- BrCs₃H₂ (P-3m1, No. 164), Ba_Cs center (next to 6 H), 1 of 12 replaced: r2SCAN0 computed HOMO-LUMO gap 0.000 eV
- CN₅Ta₅V (P3m1, No. 156), neutral Va_Ta center (site 4 of 5), periodic cell with 48 atoms: DFT-r2SCAN average outward displacement of the defect's nearest neighbors 0.087 angstrom, maximum host-atom displacement Δr_max 0.151 angstrom
- In5AlAs6 (P-1), neutral In vacancy (site 1 of 3), 36-atom cell, from the pure elements: DFT-HSE06 (remark: doubtful: it includes the strain energy of another functional's geometry) formation energy E_f 0.5 eV
- Li2CuSn2, (001) film, about 10 Å thick: DFT (LDA) computed bandgap energy 0.0 eV
- strontium ruthenium iridium oxide SrRuIrO₆ (P312, No. 149), neutral Srᵢ center, periodic cell with 27 atoms: r2SCANh (remark: doubtful) computed maximum gap around the Fermi energy 0.693 eV, computed HOMO-LUMO gap 0.693 eV, net μ_spin per cell 5 μB, largest on-site spin moment 1.945 μB
- magnesium zirconium nitride MgZr₂N₃ (Pnma, No. 62), (001) surface plane, film thickness 9.5 Å: DFT-r2SCAN surface formation energy 2.6 J/m²
- Al₂MgS₃Se (Cm, No. 8): DFT-r2SCAN electron band mass 0.40 m_e
- (11-20)-oriented intermetallic NiCuAl₂ surface (R3m, No. 160), film thickness 4.1 Å: r2SCAN+rVV10 computed bandgap energy 0.0 eV
- zirconium zinc silicide Zr₂ZnSi (C2, No. 5): vdW-DF-cx density of states within about 0.4 eV of the Fermi energy 0.676 states/eV per atom
- Pb2SeTe (R3m), (11-20) surface, 4.3 Å film: DFT-PBEsol ionization potential 4.8 eV
- zirconium niobium iron phosphide Zr₃NbFe₄P₄ (Pm, No. 6): DFT-PBEsol vL (polycrystal) 7.429 km/s, speed of sound (shear waves, polycrystal) 4.276 km/s, Debye temperature from elastic constants 597.3 K
- B2 MnNi (Pm-3m, No. 221), Si_Ni center, 1 of 16 replaced: DFT-PBEsol density of states within about 0.4 eV of the Fermi energy 0.864 states/eV per atom, spin polarization near the Fermi level -44.55 %, net μ_spin per cell 65.86 μB, largest on-site spin moment 3.389 μB